DFT results

At the HSE06-D3(BJ)//r2SCAN+rVV10 level, the reaction PCl3 → PCl2* + Cl* on bare Ge(100) slab with buckled Ge–Ge dimers in p(2×2) periodicity (surface cell area 1.28 nm²) (remark: r2SCAN+rVV10 missed its lab check on barriers; a lower path may exist) shows an activation barrier (from the adsorbed state) of 0.42 eV and a transition-state energy (relative to the separated reactants) of -0.67 eV.
According to ωB97M-V//ωB97X-D3(BJ), the gas-phase dissociation TeHEt⁺ → TeH + C2H5⁺ (remark: not checked against measurements) has a dissociation energy at 0 K of 1.88 eV.
According to LDA, W-substituted orthorhombic Pca2_1 HfO2 (W on 6.25% of cation sites) compensated by vacancies on 3.12% of cation sites (cell and ions relaxed to zero stress, single Hf29W2O64 SQS cell, single-domain state, 1 along the long axis, 3 along P measured from the fluorite phase) (remark: not checked against measurements) has a piezoelectric constant d33 of -2.7 pm/V, a piezoelectric constant d31 of -2.3 pm/V, a piezoelectric constant d32 of -1.5 pm/V, a piezoelectric constant d15 of -1.8 pm/V, a piezoelectric constant d24 of 6.8 pm/V and a piezoelectric constant d33,f of a clamped film (along c) of -3.96 pm/V.
According to RPBE on r2SCAN+rVV10 geometries, an MFM capacitor at 0 V (ferroelectric: Pca21 Hf0.5Zr0.5O2 (001), both electrodes: Rh (001)) (idealized single-domain stack with sharp interfaces, ordered alloy film of 8 cation planes, its in-plane lattice imposed on cubic close-packed Rh, polarization taken as the change from cubic fluorite) (remark: not checked against measurements; the electrode is strained by up to 6.2%; an electrode reconstructed) has an out-of-plane electric field in the film (negative if it opposes the polarization) of 2.1 MV/cm.
At the B2GP-PLYP-D3(BJ)//ωB97X-D3(BJ) level, the gas-phase dissociative ionization e⁻ + Ti(NMe2)(OH)3 → Ti(OH)3 + NMe2⁺ + 2 e⁻ (remark: not checked against measurements; a ground state's spin is unsure; the ion is taken intact, though it has a lower isomer) shows a thermochemical threshold energy at 0 K of 11.95 eV.
According to ωB97M-V//ωB97X-D3(BJ), gaseous NiH(acac) (acac: acetylacetonate) has a ground-state spin multiplicity of 3.
At the rev-vdW-DF2 on r2SCAN+rVV10 geometries level, the reaction Si-N + HF → Si-F + H-N of one molecule with one Si-N bond in a-Si4O5N2 (at one 1.84 Å Si–N bond selected for a low-energy product, attacked Si coordinated by 3 O and 1 N, leaving N by 3 Si at 110° and 142° to that bond) (remark: not checked against measurements; a learned potential made the glass) shows an energy of the molecule beside the bond before it reacts (relative to the free gas and the empty glass) of -0.02 eV.
According to HISS, an O vacancy occupied by two H in amorphous In-Zn oxide with In:Zn = 1:5 (remark: a learned potential made the glass; not checked against measurements; in r2SCAN it would probably ionise first at some sites; a larger cell would probably lower r2SCAN's barrier at most sites) has a standard deviation over sites of the lowest single-hop barrier (charge 0, from two H on metals to H2) of 0.28 eV.
According to r2SCAN, polar orthorhombic (Pca21) HfO2 with La on 3.12% of the cation sites and Ta on 3.12% of the cation sites (stress-free, one quasi-random Hf30LaTaO64 cell) (remark: not checked against measurements) has a mean optical permittivity of 4.73.
According to r2SCAN on HSE06 geometries, carbon incorporated on the oxygen sublattice paired with interstitial fluorine in m-hafnium oxide (charge 0, spin 1/2, on the O site with 3 Hf at a mean 2.08 Å, about C1 symmetry, nucleus: F with 3 Hf at 2.17 to 2.45 Å and 1 O at 2.48 Å, part of the defect, 2.53 Å from the atom with the most spin) (remark: a lower, rearranged state exists; in a test radical the isotropic part was over 25% off the all-electron value) has an isotropic ¹⁹F hyperfine coupling a of 150 MHz and an axial ¹⁹F hyperfine coupling b (A∥ = a + 2b) of 36.4 MHz.
According to PBEsol, In-doped wurtzite Al0.75Sc0.25N with In on 12.5% of cation sites (fully relaxed, single Al30Sc12In6N48 SQS) has a longitudinal sound speed along c at open circuit of 8.17 km/s.
At the r2SCAN level, a Zn atom (neighbours O at 1.87, 1.89 and 1.91 Å; nearest metal Ga at 2.98 Å; 2.7 Å from the defect) at an O vacancy (charge +2; the missing O was bonded to 1 In, 2 Ga and 1 Zn; nearest metals Ga at 2.2 Å, Ga at 2.2 Å, In at 2.3 Å, Zn at 2.7 Å and In at 3.3 Å) in amorphous InGaZnO4 (remark: such values missed their lab check; a learned potential made the glass) shows a quadrupole coupling C_Q of ⁶⁷Zn of 52.3 MHz and a field-gradient asymmetry η of 0.25.
At the r2SCAN on r2SCAN+rVV10 geometries level, the reaction Si-CH3 + H2 → Si-H + CH4 of one molecule with one Si-CH3 bond in amorphous carbon-doped silicon oxide (SiCOH) with a methyl/Si molar ratio of one third (represented by Si30C10O55H30) (single typical site: bond length 1.84 Å, Si under attack with 3 O and 1 C neighbors, departing C with 3 H and 1 Si neighbors and angles to the bond of 111°, 111° and 111°) (remark: barely checked against measurements; the glass is a bond-switching model; other bonds change too; probably about 0.2 eV too low, to judge by coupled cluster on molecules) shows a transition-state energy (relative to the free gas and the empty glass) of 3.01 eV and an activation barrier (from the molecule's lowest state beside the bond) of 2.98 eV.
According to PBEsol, Zn-Zr co-doped wurtzite AlN with 16.7% Zn and 16.7% Zr on the cation sites ((0001) thin film under +1% biaxial strain, one quasirandom Al32Zn8Zr8N48 supercell, monodomain state) (remark: not checked against measurements) has an elastic constant C11 of 288 GPa, an elastic constant C12 of 132 GPa, an elastic constant C13 of 119 GPa, an elastic constant C33 of 220 GPa and an elastic constant C44 of 90 GPa.
According to rev-vdW-DF2, the band of the B-F stretch of F bonded to B (one mode per cell) at the reacting site before the step F* + BF2* → BF3 (earlier: BF3 dissociates at its bond to F) on clean Ru(0001) (1.0 nm² surface cell) (remark: such values missed their lab check in r2SCAN+rVV10) has a harmonic wavenumber of 1199 cm-1.
According to HSE06 ΔSCF on r2SCAN+rVV10 geometries, a surface O atom (bonded to 2 Si; 0.1 Å below the surface's top heavy atom; one of 21 alike) of bare α-quartz SiO2(0001), closed by siloxane bridges (remark: its lab check passed, but had no case like this) has a core-level O 1s binding energy (from the vacuum level, calibrated to one measured line) of 538.63 eV and a core-level O 1s binding-energy shift (relative to the substrate's own line) of 0.33 eV.